Compound  Space group  Method  Remark  Theoretical E_onset − Eg [eV]  Energy at which direct absorption first reaches 10 per micrometre [eV]  Absorption coefficient at 589 nm from direct transitions [per μm]  Ideal solar cell efficiency for a 0.5 μm thick absorber with direct absorption only [%]
monoclinic S4Te3Y4  #12  r2SCAN+rVV10 shifted to the HSE06 gap  -  0.02  2.26  1.1  20.1
monoclinic CaSe4Tl2U  #10  r2SCAN+rVV10 shifted to the HSE06 gap  -  0.94  2.98  0.0068  8.4
monoclinic Ca3PSb  #12  r2SCAN+rVV10 shifted to the HSE06 gap  -  0.86  2.44  0.84  10.9
monoclinic BaO8V4  #12  r2SCAN+U shifted to the HSE06 gap  -  0.00  1.85  16  29.0
monoclinic C11H10N2O3  #11  r2SCAN+rVV10 shifted to the HSE06 gap  -  0.62  3.39  0.00  2.2
PbGdAgS3  C2/m  r2SCAN shifted to the HSE06 gap  -  0.31  2.94  0.33  15.2
tetragonal MnPRb  #129  r2SCAN+rVV10 shifted to the HSE06 gap  -  0.03  2.40  3.4  22.9
monoclinic AlLa2NiO6  #12  r2SCAN+U shifted to the HSE06 gap  -  0.23  2.92  0.00  15.4
CuInTe2  I-42d  r2SCAN+rVV10 shifted to the HSE06 gap  -  0.03  2.00  15  30.2
rhombohedral LuO13Pb4Sb3  #160  r2SCAN shifted to the HSE06 gap  -  0.59  4.17  0.00  2.8
Na4ScIn3S8  R-3m  r2SCAN shifted to the HSE06 gap  -  0.41  3.56  0.00  4.9
Sm3ReO7  Amm2  r2SCAN shifted to the HSE06 gap  4f levels left out  0.15  2.91  4.4  16.5
NaBa2YTe4  P2/m  r2SCAN+rVV10 shifted to the HSE06 gap  -  0.91  2.61  0.18  10.7
RbAg2AsS4  I222  r2SCAN+rVV10 shifted to the HSE06 gap  -  1.02  3.07  0.095  7.7
monoclinic Ac2MgS6Ti  #12  r2SCAN shifted to the HSE06 gap  -  0.15  2.27  3.7  22.4
rhombohedral AsLa3O3  #148  r2SCAN shifted to the HSE06 gap  -  0.27  1.86  0.89  23.5
PtSi3P2  P1  r2SCAN shifted to the HSE06 gap  -  0.73  2.05  13  13.8
monoclinic La2O6PdPt  #12  r2SCAN shifted to the HSE06 gap  -  0.78  3.42  0.00  3.6
monoclinic ordered Ba3AsSe0.5S0.5  #14  r2SCAN+rVV10 shifted to the HSE06 gap  -  0.16  0.73  9.1  9.8
hexagonal ordered MgW0.5Mo0.5N2  #187  r2SCAN shifted to the HSE06 gap  -  1.26  2.91  0.00  5.8
C8H20Cl4MoO2  P21/c  r2SCAN+rVV10 shifted to the HSE06 gap  -  0.02  3.96  0.00  6.3
rhombohedral ordered SrTe0.5Se0.5  #166  r2SCAN+rVV10 shifted to the HSE06 gap  -  0.70  3.48  0.00  2.0
orthorhombic Ba4BiOSb  #63  r2SCAN+rVV10 shifted to the HSE06 gap  -  0.03  2.00  13  31.4
orthorhombic FeO3Ti  #63  r2SCAN+U shifted to the HSE06 gap  -  0.53  3.02  0.00  3.2